hybrid DFT (HSE06) run on (10-10)-oriented MgPb3S2Se2 surface (#166), film thickness 5.9 Å finished: calculated lowest direct bandgap = 1.530 eV
hybrid DFT (HSE06) run on Ca2CdPSb (Cmc21) finished: calculated VBM–CBM gap = 1.40 eV
DFT (r2SCAN) run on (101)-oriented BaLa2O2 surface (#139), film thickness 4.1 Å finished: surface energy per unit area = 0.53 J/m^2
hybrid DFT (HSE06) run on Y3Pd2Al7 (#166) finished: average DOS within approximately ±0.4 eV of the Fermi level = 0.395 states/eV per atom
hybrid DFT (HSE06) run on KMnO4 (Pnma), (001) surface, 3.7 Å film finished: calculated VBM–CBM gap = 3.72 eV
DFT-PBEsol run on MgIrPtZn (#216), neutral interstitial N atom, 32 atoms/cell finished: average DOS within approximately ±0.4 eV of the Fermi level = 0.356 states/eV per atom
DFT-PBEsol run on BaScCuTe3 (#63) finished: calculated E_LUMO − E_HOMO = 0.071 eV
OFR2 run on Hf3Nb4C2N5 (#8) finished: average DOS within approximately ±0.4 eV of the Fermi level = 0.334 states/eV per atom
DFT (LDA) run on Bi3Te4 (#166) (remark: doubtful) finished: average DOS within approximately ±0.2 eV of the Fermi level = 0.464 states/eV per atom
DFT (r2SCAN) run on Si2C3 (#8), neutral missing C atom (site 2 of 6), 50 atoms/cell finished: maximum atomic displacement in the host lattice = 0.193 angstrom
DFT (r2SCAN) run on Sc3RuGa3Ge2 (#157), Ti-on-Sc substitution, site fraction 1/9 finished: average DOS within approximately ±0.4 eV of the Fermi level = 0.277 states/eV per atom
DFT (r2SCAN) run on Cs2CuMnI3Cl3 (#42) (remark: doubtful: the cell and its end members may not have kept one structure) finished: ΔE_mix vs. I4/mmm Cs2CuMnCl6 and I4/mmm Cs2CuMnI6 = 13.05 meV/atom
hybrid DFT (HSE06) run on (11-20)-oriented Y2ScN3 surface (#164), film thickness 10.0 Å finished: calculated lowest direct bandgap = 1.722 eV
BLYP run on La2Ir4GaSi3 (P-4m2), neutral Ir vacancy (site 2 of 3), 30-atom cell finished: average DOS within approximately ±0.4 eV of the Fermi level = 0.580 states/eV per atom
DFT (LDA) run on (110)-oriented IrNi3 surface (#123), film thickness 11.0 Å finished: average DOS within approximately ±0.2 eV of the Fermi level = 1.896 states/eV per atom, spin polarization near the Fermi level = -19.43 %, maximum local spin moment = 0.474 μB
DFT-PBEsol run on (110)-oriented Ag2CdGeSe2Te2 surface (#42), film thickness 15.3 Å finished: surface energy per unit area = 0.30 J/m^2
r2SCAN+SOC run on Sc3Cu3SiGe2 (#157), Zn-on-Cu substitution, site fraction 1/9 finished: average DOS within approximately ±0.4 eV of the Fermi level = 0.242 states/eV per atom
DFT-PBEsol run on Cs2UI6 (#164) finished: formation enthalpy = -1.34 eV per atom
DFT (r2SCAN) run on ordered In0.5Al2.5N2As (#146), neutral missing As atom (next to 4 Al), supercell size: 48 atoms, reference: pure elements finished: E_form = 3.32 eV
SevenNet-0 (machine-learned potential) run on ordered Sr1.5Ca1.5Sn5 (#5) finished: cell volume per atom = 30.5 Å³ per atom
rMS-RPBEl run on (11-20)-oriented AuSn2Bi surface (#166), film thickness 6.4 Å finished: E_vac − E_F = 4.05 eV
DFT (r2SCAN) run on (110)-oriented CsNa2Bi surface (#225), film thickness 8.6 Å finished: CBM depth below vacuum = 2.76 eV
DFT (LDA) run on Mg3Cd3Se4Te2 (#156), Bi-on-Se substitution (site 1 of 4), site fraction 1/16 finished: calculated E_LUMO − E_HOMO = 0.000 eV
DFT (r2SCAN) run on Mo2S2SeTe (Pm), sheet, 1 layer (remark: doubtful) finished: IP = 5.25 eV
hybrid DFT (HSE06) run on Mg2AuAg (Fm-3m), (110) surface, 9.2 Å film (remark: doubtful: it includes the strain energy of another functional's geometry) finished: surface energy per unit area = 0.92 J/m^2
hybrid DFT (HSE06) run on ordered Mg0.5Cd0.5S0.5Te0.5 (#156), neutral Cd-on-Te antisite (site 1 of 3), supercell size: 36 atoms, reference: pure elements (remark: doubtful: it includes the strain energy of another functional's geometry) finished: E_form = 3.17 eV
r2SCAN+D3(BJ) run on LaCu2Bi2S2O4 (#139), neutral missing S atom, supercell size: 33 atoms, reference: pure elements finished: E_form = 1.77 eV
N12-SX run on YPS (P4/nmm) finished: calculated VBM–CBM gap = 0.00 eV
r2SCAN+rVV10 run on B5N4P (#44), neutral missing B atom (next to 3 N), supercell size: 70 atoms, reference: pure elements (remark: doubtful: the cell isn't fully relaxed) finished: E_form = 3.46 eV
rVV10 run on Ta2MoS5Se (Cm) finished: cell volume per atom = 19.9 Å³ per atom
optB88-vdW run on (11-20)-oriented PtPd3 surface (#187), film thickness 8.2 Å (remark: doubtful: it includes the strain energy of another functional's geometry) finished: surface energy per unit area = 2.01 J/m^2
hybrid DFT (HSE06) run on (100)-oriented LaCoBC surface (#129), film thickness 9.3 Å (remark: doubtful) finished: E_vac − E_F = 2.86 eV